Simulation summary

We ran HSE06+D3(BJ) on the neutral As_Bi defect (3-fold site) in Bi4As2S3 [P-3m1] (36-atom simulation cell, with respect to the elemental phases) (remark: doubtful: it includes the strain energy of another functional's geometry) and found that its defect formation energy is 0.84 eV.

We ran GAM on the (101) surface of Y5RuIr4 [P4/mmm] (13.3 Å film) and found that its electron work function is 3.33 eV.

We ran PBEsol on the Ru2CoAl3 (11-20) surface [P-3m1] (10.4 Å thick film) and found that its magnetic moment is 0.08 μ_B/atom.

We ran mTASK on Br substituting for S in a sheet of Mo2SSe2Te (25% Br) and found that its total magnetization of the cell is 1 μ_B and its largest local magnetic moment (spin contribution) is 0.831 μ_B.

When Ta2NbW2Mo4 [C2/m] is calculated with SCAN+rVV10, the theoretical bandgap energy is 0.00 eV.

When the (110) surface of Mg3Pr [Fm-3m] (5.2 Å film) is calculated with mBEEF, the magnetic moment is 0.69 μ_B/atom.

When CuAgCd4Ga2Se8 [Pm] is calculated with HSE06, the crystallographic density Dx is 5.498 g/cc, the average nearest-neighbour interatomic distance is 2.494 Å, the a is 6.885 Å, the cell parameter along the b axis is 8.424 Å, the cell length c is 7.250 Å and the β angle of the conventional unit cell is 90.15 deg.

We ran PBEsol on the Si_Al defect in BaAl [R-3m] (1/14 substitution) and found that its energy of substitution is -0.72 eV.

When SrZn3 [Pmmn] is calculated with OFR2, the density of states within about 0.2 eV of the Fermi energy is 0.423 states/eV per atom.

We ran EAM (force field) on the FeCo4Ni8 (001) surface [C2/m] (10.1 Å thick film) and found that its γ_surf is 2.29 J m-2.

We ran LDA on the ordered Ge0.25Si0.75 (110) surface [I-42d] (3.9-Å-thick slab passivated with hydrogen) and found that its electron affinity is 3.12 eV.

When Ag3Cu [P63/mmc] is calculated with WC, the density of states within about 0.2 eV of the Fermi energy is 0.305 states/eV per atom.

We ran MVS on the AlSiCN (11-20) surface [P3m1] (6.2 Å thick film) and found that its electron affinity is 2.69 eV.

When RbNa2Au3Bi2 [R-3m] is calculated with LDA, the enthalpy of formation is -0.30 eV per atom.

We ran HSE06 on the Ag_Ru defect in C54 RuAl2 (1/8 substitution) (remark: doubtful: it includes the strain energy of another functional's geometry) and found that its energy of substitution is 4.11 eV.

When the Cu3In (100) surface [I4/mmm] (3.8 Å thick film) is calculated with r2SCAN, the average nearest-neighbour interatomic distance is 2.515 Å, the height difference between the highest and lowest nuclei in the film is 2.942 Å and the minimum interatomic distance is 2.448 Å.